First-principles data

non-defect Al-O bond near the interface of a-Al2O3 covered by a-ZrO2, 1.0 Å into the amorphous Al2O3 from interface 1, total charge 0, reaction: among the atoms of Al-O + HF, a step that breaks Zr-F, Zr-F, O-Al, O-H and Al-O and forms O-H, Al-F and Al-F by r²SCAN (remark: one path at one site in one model; a more direct path may be much lower; an end point may not be fully relaxed; not checked against measurements) -> relative energy of the transition state (zero: separated neutral site and HF gas molecule) 1.10 eV
non-defect In-O bond near the interface of a-In3GaZn2O8 covered by a-Al2O3, 3.3 Å into the amorphous In3GaZn2O8 from interface 2, total charge 0, reaction: among the atoms of In-O + HF, a step that breaks Zn-O and O-H and forms Zn-O, Zn-O and O-H by HISS (remark: one path at one site in one model; a more direct path may be much lower; not checked against measurements) -> relative energy of the transition state (zero: separated neutral site and HF gas molecule) 0.37 eV
a regular Zn-O bond near the interface of amorphous HfO2 on amorphous In3GaZn2O8, 0.9 Å into the amorphous HfO2 from interface 1, total charge 0, reaction: among the atoms of Zn-O + HF, a step that breaks O-H and Hf-O and forms Zn-O, O-Hf and O-H by RPBE (remark: one path at one site in one model; a more direct path may be much lower; more than one step, with one saddle converged; not checked against measurements) -> relative energy of the transition state (zero: separated neutral site and HF gas molecule) 0.98 eV
non-defect Zn-O bond near the interface of a-InGaZn4O7 covered by a-HfO2, 1.9 Å into the amorphous InGaZn4O7 from interface 2, total charge 0, reaction: among the atoms of Zn-O + HF, a step that breaks Zn-O, Zn-F, O-Hf, Hf-O and O-H and forms Zn-F, O-Hf, O-H and Hf-O by HISS (remark: one path at one site in one model; a more direct path may be much lower; may include a change elsewhere in the stack; not checked against measurements) -> relative energy of the transition state (zero: separated neutral site and HF gas molecule) 0.19 eV
V_O defect in the interface region of SiO2 on Si(001), 0.0 Å into the Si from interface 1, total charge 0, reaction: Si-Si + HF → Si-F + H-Si by r²SCAN (remark: one path at one site in one model; an end point may not be fully relaxed; more than one step, with one saddle converged; not checked against measurements) -> relative energy of the transition state (zero: separated neutral site and HF gas molecule) 1.32 eV